Simulation summary

rhombohedral Zr3Al4C6 (R-3m), Vac(Zr)^{0}, Wyckoff position 6c at (0, 0, 0.39), Zr-rich limit
functional: r2SCAN meta-GGA
unrelaxed formation energy: 9.87 eV
change of net moment: 0.0 μB

cubic La2O3 (Ia-3), neutral O vacancy, O-rich
functional: r2SCAN meta-GGA
unrelaxed formation energy: 7.51 eV
change of net moment: 1.9 μB

Zr3SiC (Cmcm), neutral C vacancy, C-rich
functional: r2SCAN meta-GGA
unrelaxed formation energy: 2.68 eV
change of net moment: 0.0 μB

monoclinic C6O10N10F2 (P21/c), Vac(O)^{0}, Wyckoff position 4e at (0.34, 0.54, 0.27), O-rich limit
functional: r2SCAN+rVV10
unrelaxed formation energy: 1.76 eV
change of net moment: 0.0 μB